{"formula": "Zn₃CoBr₈", "case": "free-standing 2D crystal", "xc": "PET-OMat-S (machine-learned potential)", "remark": "doubtful: the cell and its end members may not have kept one structure", "ΔE_mix vs. isostructural 2D CoBr₂ and 2D ZnBr₂ [meV atom⁻¹]": -1.983}